## Y12Ni6Sn [Im-3], neutral Y vacancy, 38-atom cell, from the pure elements
r²SCAN+rVV10 results
ΔE_f: 2.72 eV

## monoclinic MgAgF4 [No. 14], neutral O_i defect, vs. pure elements, 24 atoms/cell
HSE06 hybrid DFT results
remark: doubtful: it includes the strain energy of another functional's geometry
ΔE_f: 2.43 eV

## trigonal Ta2Mo [No. 164], neutral Ta_Mo defect, supercell of 36 atoms, under tantalum-rich conditions
r²SCAN+SOC results
remark: doubtful: it includes the strain energy of another functional's geometry
ΔE_f: -0.04 eV

## In3Ga2AlSb6 [P2], neutral In vacancy (site 1 of 2), 24-atom cell, from the pure elements
TM results
remark: doubtful: it includes the strain energy of another functional's geometry
ΔE_f: 2.24 eV

## NbMo2Se2Te4 [P3m1], neutral Mo vacancy (site 2 of 2), 36-atom cell, from the pure elements
r²SCAN+SOC results
remark: doubtful: it includes the strain energy of another functional's geometry
ΔE_f: 3.00 eV

## orthorhombic LaHfCo10 [No. 47], neutral V_Co defect (site 2 of 5), vs. pure elements, 24 atoms/cell
SOGGA results
remark: doubtful: it includes the strain energy of another functional's geometry
ΔE_f: 1.55 eV

## Sc2TeS [R3m], neutral S-on-Te antisite, 28-atom cell, from the pure elements
LAK results
remark: doubtful: it includes the strain energy of another functional's geometry
ΔE_f: -1.49 eV

## cubic ScPdNiGa [No. 216], neutral Sc_Pd defect, vs. pure elements, 32 atoms/cell
MACE-MPA-0 (machine-learned potential) results
ΔE_f: 1.49 eV